PBE+D3(BJ) predicts that the point defect Li_i^{0} in LiH (R-3m) (under -2.4% of biaxial strain in the (111) plane, 54-atom cell, H-rich) (remark: doubtful: it includes the strain energy of another functional's geometry) has a formation energy E_f of 3.5 eV.
DFT (r2SCAN) predicts that the point defect In_As^{0} in In2GaP2As (P3m1) (24-atom cell, from the pure elements) (remark: doubtful) has a formation energy E_f of 2.0 eV.
PET-MAD-S 1.6+D3(BJ) (machine-learned potential) predicts that the point defect Se_S^{0} (site 2 of 3) in TiSn2S3Se3 (P3m1) (36-atom cell, from the pure elements) has a formation energy E_f of 0.3 eV.
DFT (r2SCAN) predicts that the point defect V_Si^{0} (site 1 of 2) in Ge2Si (P3m1) (24-atom cell, Ge-rich) has a formation energy E_f of 2.6 eV.
DFT-PBE predicts that the point defect As_In^{0} (site 3 of 3) in In3AlAs4 (R3m) (32-atom cell, from the pure elements) (remark: doubtful: it includes the strain energy of another functional's geometry) has a formation energy E_f of 1.5 eV.
AM05 gives the point defect Ga_As^{0} in CuPt-ordered Ga2PAs (28-atom cell, from the pure elements) (remark: doubtful: it includes the strain energy of another functional's geometry) a formation energy E_f of 2.3 eV.
DFT-PBE gives the point defect V_O^{0} (site 2 of 5) in ZrSnHf2Si4O16 (Immm) (24-atom cell, from the pure elements) a formation energy E_f of 5.7 eV.
Experimentally, Sn (I41/amd) has a vacancy formation energy of 0.51 eV (single-vacancy assignment uncertain). DFT-PBE gives the point defect V_Sn^{0} in alpha-Sn (32-atom cell, from the pure elements) a formation energy E_f of 1.9 eV.
PET-OMat-S (machine-learned potential) gives the point defect V_N^{0} (next to 2 Sc and 4 Ti) in ScTiN2 (Pmmn) (32-atom cell, from the pure elements) a formation energy E_f of 3.4 eV.
PET-OMAD-S (machine-learned potential) gives the point defect S_Te^{0} in Ge3SSeTe (P3m1) (24-atom cell, from the pure elements) a formation energy E_f of -0.4 eV.
MACE-MPA-0 (machine-learned potential) predicts that the point defect V_Se^{0} (site 3 of 3) in WMo3Se3Te5 (P3m1) (36-atom cell, from the pure elements) (remark: doubtful: it includes the strain energy of another functional's geometry) has a formation energy E_f of 2.6 eV.
DFT (r2SCAN) gives the point defect V_Sb^{0} in ThSbTe (P4/nmm) (24-atom cell, from the pure elements) (remark: doubtful) a formation energy E_f of 1.4 eV.